Q: What does hybrid DFT (HSE06) give for interstitial oxygen near the interface between amorphous HfO2 and the underlying amorphous Al2O3 (distance to interface 1 = 4.9 Å, in a-Al2O3, local coordination 2 Al + 1 O at q = 0, 3 Al at q = -2) (remark: one site in one model; the defect moves or rebonds away from this site; not converged with the cell's size; its depth differs with its charge; this method missed its lab check)?
A: The transition level above valence band of amorphous HfO2 (0/-2) is 2.13 eV, the transition level below conduction band of amorphous HfO2 (0/-2) is 3.43 eV, the transition level above valence band of amorphous Al2O3 (0/-2) is 2.09 eV and the transition level below conduction band of amorphous Al2O3 (0/-2) is 3.35 eV.

Task: estimate the HISS result for a regular O atom (as a self-trapping site) near the interface of amorphous HfO2 on amorphous SiO2 (interface 1, depth 1.1 Å into a-HfO2, 2 hafnium neighbors) (remark: one site in one model; the glass itself may hold the carrier; the same calculation in HSE06 missed its lab check).
Answer: transition level above valence band of amorphous HfO2 (+2/0) 0.78 eV